formula	space group	system	method	remark	result
Ti2PtNiSi2	R3m	Pt_Ti[0] center (10-fold site), 24-atom supercell, elemental reference states	WC	doubtful: it includes the strain energy of another functional's geometry	formation enthalpy 3.53 eV
V2O3	R-3	(11-20) surface, 7.2 Å film	DFT (PBEsol)	-	maximum spin magnetic moment on a single atom 1.454 μ_B
LaPtNi2	C2/m	v_Ni[0] center, cell size N_atoms = 36	DFT (r2SCAN)	-	avg. 1NN radial relaxation around the defect (+ outward, − inward) 0.039 Å; largest displacement of a host atom 0.260 Å
Fe2Ir3 (10-11)	R-3m	6.9 Å thick film	DFT (PBEsol)	-	density of electronic states g(E) within roughly 0.2 eV on either side of the Fermi level 1.264 states/eV per atom; electron spin polarization in an energy window around EF -5.26 %; maximum spin magnetic moment on a single atom 2.741 μ_B
KCu2TaSe4	Pm	Ta_Cu[0] center (site 2 of 2), cell size N_atoms = 32	TASK	-	calculated largest eigenvalue gap in the neighborhood of the Fermi level 1.125 eV; calculated energy separation between the highest filled and lowest empty states 1.125 eV
Ni3GeSi2	P21/m	Ge_Ni[0] center (next to 2 Ge, 4 Ni and 4 Si), 24-atom supercell, elemental reference states	DFT-LDA	doubtful: it includes the strain energy of another functional's geometry	formation enthalpy 3.16 eV
KAlSe2	C2/c	-	DFT (r2SCAN)	-	calculated E_gap 3.34 eV
KAuTe2	P4/mbm	As_Te center, on 1 of 16 sublattice sites	DD-RSH-CAM	-	calculated largest eigenvalue gap in the neighborhood of the Fermi level 0.729 eV; calculated energy separation between the highest filled and lowest empty states 0.729 eV; total magnetic moment per cell 1 μ_B; maximum spin magnetic moment on a single atom 0.394 μ_B
Ca3Ni2Ga4 (010)	C2/m	8.6 Å thick film	DFT (PBEsol)	-	work function φ 3.46 eV
Ti2NiAl3	P63/mmc	(10-10) surface, 13.2 Å film	DFT (PBEsol)	-	density of electronic states g(E) within roughly 0.2 eV on either side of the Fermi level 1.079 states/eV per atom; electron spin polarization in an energy window around EF -3.30 %; maximum spin magnetic moment on a single atom 0.477 μ_B
MgYPt4Al2 (11-20)	R-3m	8.6 Å thick film	DFT (PBEsol)	-	density of electronic states g(E) within roughly 0.2 eV on either side of the Fermi level 0.446 states/eV per atom
scheelite-type zirconium orthogermanate	-	W_Zr center, on 1 of 4 sublattice sites	DFT (r2SCAN)	-	lattice parameter a 4.857 Å; c-axis length 10.49 Å; relative change in volume per atom -1.578 %
Mg3Y2Co2	Cmmm	-	hybrid DFT (HSE06)	-	density of electronic states g(E) within roughly 0.2 eV on either side of the Fermi level 0.409 states/eV per atom
TaNb2MoGe8	Pm	Al_Ge center (site 1 of 8), on 1 of 16 sublattice sites	vdW-DF2	-	substitution energy 0.13 eV
PbAl2TiO6	C2/c	(001) surface, 11.1 Å film	DFT (PBEsol)	-	VBM depth below vacuum 6.16 eV
Ba2SrTaO6	C2/m	-	SevenNet-0 (machine-learned potential)	-	ΔEf -2.80 eV per atom